HISS run on one added water molecule (whole or as two hydroxyls) in amorphous Ga-Zn oxide (Ga:Zn = 5:1), at a site beside a void where it rests at charge 0 as two hydroxyls, with O bonded to Ga at 1.93 Å, Ga at 2.11 Å, Ga at 2.11 Å, and O bonded to Ga at 1.93 Å, Ga at 1.97 Å (remark: a learned potential made the glass; not checked against measurements, and a related check on crystals missed; one site in one model) finished: E(2 OH) − E(intact molecule) = -0.09 eV
transition-state theory on rev-vdW-DF2//r2SCAN+rVV10 run on low-cristobalite SiO₂(101) carrying 4.9 single silanol (≡Si–OH) sites per nm², etch step (*O)2(*S)SiF + CH3F(g) → (*O)2SiF2 + *S(CH3) (CH3F breaking the Si-S back bond; S in place of one of the site's O neighbours), simulation box with 1.63 nm² in-plane area (remark: r2SCAN+rVV10 missed its lab check on barriers) finished: log10(r/s⁻¹) for barrier crossing per vacant site from the gas at 1 Torr and 25 °C = -20.8, log10(r/s⁻¹) for barrier crossing per vacant site from the gas at 1 Torr and 250 °C = -11.2, log10(r/s⁻¹) for barrier crossing per vacant site from the gas at 1 Torr and 600 °C = -5.9, log10 k (k in s⁻¹, reaction from the adsorbed state, 25 °C) = -16.7, log10 k (k in s⁻¹, reaction from the adsorbed state, 250 °C) = -5.0, log10 k (k in s⁻¹, reaction from the adsorbed state, 600 °C) = 1.4
r2SCAN+rVV10 run on wurtzite AlN with 8.33% Sr and 8.33% Zr on the cation sublattice, fully relaxed Al₄₀Sr₄Zr₄N₄₈ supercell, one special quasi-random structure finished: density = 3.735 g/cc, ω_eff,⊥ of the polar phonons (⊥ c) = 588 1/cm, effective polar optical phonon frequency parallel to the c axis = 514 1/cm
ωB97M-V//ωB97X-D3(BJ) run on OH⁻ formation from TaCl₄(OH) by gas-phase DEA with loss of neutral TaCl₄ (remark: not checked against measurements) finished: 0 K thermochemical threshold energy = 2.57 eV
B2GP-PLYP-D3(BJ)//ωB97X-D3(BJ) run on gaseous MoSF3, name: trifluorosulfidomolybdenum (remark: not checked against measurements) finished: vertical IP = 8.46 eV, adiabatic ionisation potential (AIP) = 8.23 eV, vertical electron affinity (VEA) = 1.84 eV, adiabatic electron affinity = 2.46 eV
transition-state theory on HSE06-D3(BJ)//r2SCAN+rVV10 run on amorphous TiO2 with 4.1 OH per nm², (1-ethyl-1,4-cyclohexadiene)(ethylbenzene)ruthenium adsorbed, 1.46 nm² cell, gas at 10 Pa (remark: not checked against measurements; crowded by its periodic images; one patch of a glass that a learned potential made) finished: log10 of the equilibrium fractional coverage by the intact molecule at 250 °C, ignoring reactions = -0.1
LAK + Landauer transport run on Mg replacing Si at a (110) twin boundary in NiSi (MnP-type), solute concentration per unit boundary area: 2.94 nm⁻² (remark: the same calculation in r2SCAN missed its lab check on pure metals' clean boundaries; may not be converged) finished: excess specific resistance relative to the clean boundary = 0.51 fΩ m², Sharvin-corrected specific resistance = 1.69 fΩ m², average reflection probability R = 50.4 %, Landauer conductance per unit area = 0.2973 ×10¹⁵ S/m²
rev-vdW-DF2 with spin-orbit coupling run on AbA/BaB/AcA/CbC/BcB-stacked 5-layer WS₂, registry given bottom first, anions in caps (remark: not checked against measurements) finished: VB edge position at Γ relative to E_vac on the upper side = -5.401 eV, contribution of layer 1 from the bottom to the valence band maximum = 1 %, contribution of layer 2 from the bottom to the valence band maximum = 11 %, contribution of layer 3 from the bottom to the valence band maximum = 34 %, contribution of layer 4 from the bottom to the valence band maximum = 42 %, contribution of layer 5 from the bottom to the valence band maximum = 12 %
transition-state theory on RPBE with r2SCAN+rVV10's prefactor run on single Cu adatom on a coherently strained Mo bilayer on a substrate of Ta(110) (remark: not checked against measurements; the added element's arrangement is assumed) finished: single-path hopping rate in the most favorable direction at 25 °C = 4.7e+07 s⁻¹, single-path hopping rate in the most favorable direction at 100 °C = 3.5e+08 s⁻¹, single-path hopping rate in the most favorable direction at 250 °C = 3.4e+09 s⁻¹, single-path hopping rate in the most favorable direction at 400 °C = 1.2e+10 s⁻¹
HSE06 hybrid DFT run on m-HfO₂, gold incorporated on the hafnium sublattice, charge 0, spin 1/2, about C1 symmetry, nucleus: Hf with 7 O at 2.07 to 2.16 Å, 2.07 Å from the atom with the most spin (remark: this charge is never the stable one; the isotropic part lacks core polarization) finished: Hf-177 isotropic HFCC = -23.8 MHz, ¹⁷⁷Hf anisotropic hyperfine parameter b (A∥ = a + 2b) = 0.66 MHz
r2SCAN + Landauer transport run on interface of fcc Cu(111) with overlying CsCl-type RuAl(110), lower crystal first, 12:5 ratio of surface cells, max. strain 1.9%, 5° between close-packed directions of adjacent crystals (remark: this method missed its lab check on sharp joins of pure metals; an idealized interface; it has moments that may be an artifact) finished: Sharvin-corrected specific resistance = 1.04 fΩ m², mean electron reflection probability for incidence from the lower Cu = 51.8 %, mean backscattering probability for electrons from the upper RuAl = 59.8 %, Landauer conductance per unit area = 0.5386 ×10¹⁵ S/m²
r2SCAN+rVV10 run on bare Ru(0001), reaction C5H5* + H* → CpH (ligand's removal by adsorbed hydrogen; following CpH → C5H5* + H*), 1.01 nm² cell finished: qB(reacting H, TS) = -0.04 e